First-principles data

Ti6CuGa in P3m1
functional: r2SCAN meta-GGA
net magnetization: 0.00 μB per atom

CuMnTeO4F2 in Pna21
functional: r2SCAN+U
theoretical bandgap: 0.56 eV

Y3Ni3Fe2O12 in Ia-3d
functional: r2SCAN+U
formation energy from the elements: -2.24 eV/atom

Ti2Ga2N in P6_3/mmc
functional: r2SCAN meta-GGA
net magnetization: 0.00 μB per atom

Nb5Fe4Pd in C2/m, double counting: fixed, bands: r2scan, kelvin: 600
functional: r2SCAN+DMFT at 600 K with a fixed double counting
spectral weight on magnetic ions normalised to the total at the poorer edge of the DMFT energy gap, assigned 0 if there is no gap or a broad band sets it: 0.00 %

Ag3VO4 in R-3
functional: r2SCAN meta-GGA
modulus of rigidity (G): 6 GPa
Young's modulus of elasticity: 18 GPa

Mn2Be in I4/mcm, (310) surface
functional: r2SCAN meta-GGA
γ_surf: 2.12 J/m²

Mg3VO4 in Pm-3m
functional: a learned potential, quasi-harmonic to first order, on a structure that the potential relaxed and DFT didn't
direction-averaged linear CTE at 300 K (MLIP): 9.6 ppm/°C
average linear CTE (300–1000 K, MLIP): 11.8 ppm/°C
mean Grüneisen constant at 300 K using a machine-learned force field: 1.51
thermal pressure coefficient at 300 K from a machine-learning potential: 4.91 MPa/K
linear thermal expansion coefficient along the a axis at 300 K from a machine-learning potential: 9.6 ppm/°C
α_b (300 K, MLIP): 9.6 ppm/°C